Computed values

compound	space group	system	functional	remark	result
ordered HfS0.5Se1.5	P3m1	neutral S self-interstitial (S_i), under -2% of biaxial strain in the (0001) plane, 24-atom cell, from the pure elements	MS2	doubtful: it includes the strain energy of another functional's geometry	E_form 1.88 eV
HfSn3O8	Pmmm	-	HSE06@PBE	-	theoretical width of the largest electronic gap close to E_F 3.048 eV; theoretical HOMO-LUMO gap 3.048 eV
MoS3SeTa	P3m1	neutral vacant Ta site (VTa), 24-atom cell	optB88-vdW	-	DOS near E_F (about ±0.4 eV) 0.201 states/eV per atom
Cd2IP	R3m	Si atom occupying a P lattice site (SiP), 1 in 7	PBE+D3(BJ)	-	lattice constant a 4.364 Å; lattice parameter c 22.76 Å; average distance from the dopant site to its 4 nearest neighbors 2.538 Å; atomic volume change ΔΩ/Ω_0 0.513 %